RPBE run on single Re atom adsorbed on clean TaC(100) (remark: the same calculation in r2SCAN+rVV10 missed its lab check on metal adatoms; functionals disagree on its spin) finished: adsorption energy from the free atom (negative if bound) = -3.586 eV
ωB97M-V/SMD//B3LYP-D4 run on the aqueous cleavage of the Si-O bond of Si(OSiH3)(CH3)2-OSiH3 (a cluster model of a low-k organosilicate) by F⁻ with NH4⁺, 3 further explicit waters, etchant at 1 mol/L, its parts already together, associative path (remark: this method missed its lab check) finished: gas-phase electronic part of the Gibbs energy barrier at 25 °C = -26.1 kJ/mol, continuum solvation part of the Gibbs energy barrier at 25 °C = 36.1 kJ/mol, zero-point part of the Gibbs energy barrier at 25 °C = 8.9 kJ/mol, thermal enthalpy part of the Gibbs energy barrier at 25 °C = -2.1 kJ/mol, entropic (-TΔS) part of the Gibbs energy barrier at 25 °C = 61.3 kJ/mol
r2SCAN+rVV10 run on ZrO₂ (polar orthorhombic Pca2₁) doped with La on 12.5% of the cation sublattice and charge-balanced by vacancies on 3.12% of O sites, coherent with the (111) plane of the polar phase at 0% biaxial strain, in its own most stable orientation, one SQS supercell (Zr₂₈La₄O₆₂) (remark: the best-oriented polar phase is strongly distorted) finished: effective coordination number of La = 7.3, mean bond length of La = 2.430 Å, effective coordination number of Zr = 6.5, mean bond length of Zr = 2.146 Å, effective coordination number of O = 3.3, mean bond length of O = 2.162 Å
LAK on r2SCAN geometries run on amorphous In-Zn-O with In:Zn = 5:1, O atom (bonded to 4 In; 3.05 Å from the defect) at an O vacancy holding two H (charge 0; as two H on metals; the missing O was bonded to 3 In; nearest metals In at 1.8 Å, In at 2.3 Å, In at 2.4 Å, In at 3.1 Å and In at 3.3 Å) (remark: such values missed their lab check; a learned potential made the glass; the sign means little, as η is near 1) finished: quadrupole coupling C_Q of ¹⁷O = -2.23 MHz